compound  system  method  remark  result
Al_Hf–V_O complex at the 180° (010) domain wall in orthorhombic Pca2_1 HfO2  with the tetragonal pattern kept and the polar layers in register, charge +1, defect at (0, 0, 0) and (-0.25, -0.25, -0.25) of the non-polar parent's cell, 3-fold O site, one defect per 53 Å² of wall  r2SCAN+rVV10  -  shortest bond length of Al at its most favorable position at the domain wall 1.82 angstrom; AIM charge of Al (Bader partitioning) at its optimal site at the domain wall 2.59 e; smallest Al bond length, lower-energy domain 1.83 angstrom; Bader charge of Al in its preferred domain 2.59 e
Al_Hf–V_O complex at the 180° (100) domain wall in orthorhombic Pca2_1 Hf0.5Zr0.5O2  with the tetragonal pattern kept and the polar layers in register, cations ordered in planes that alternate along c, charge +1, defect at (0, 0, 0) and (0.25, -0.25, 0.25) of the non-polar parent's cell, 3-fold O site, one defect per 51 Å² of wall  r2SCAN+rVV10  the defect changes its form as the wall passes  smallest Al bond length, lower-energy domain 1.81 angstrom; Bader charge of Al in its preferred domain 2.59 e